DFT (LDA) predicts that a monoclinic (P21/c) HfO2 supercell with 12.5 Y atoms per 100 cation sites and 3.12 compensating vacancies per 100 O sites, with the dopants filling consecutive cation planes stacked along [001] of the polar phase (Hf28Y4O62 supercell, cell shape and volume relaxed to zero stress) (remark: not checked against measurements) has a shortest edge length of the pseudo-cubic unit cell of 5.083 angstrom, a pseudocubic lattice parameter bpc, with apc ≤ bpc ≤ cpc of 5.150 angstrom and a longest pseudocubic lattice constant of 5.230 angstrom.
DFT (PBEsol) predicts that the band of the torsion of OH bonded to Al (6 modes per cell) on AlN(10-10) with OH and H coadsorbed one per site on all first-layer Al and N atoms respectively (0.9 nm² supercell) (remark: not checked against measurements; less sure, as it couples to atoms that were held; rough, from few k-points) has an integrated IR absorption intensity per cell, summed over both in-plane polarisations of 150 km/mol.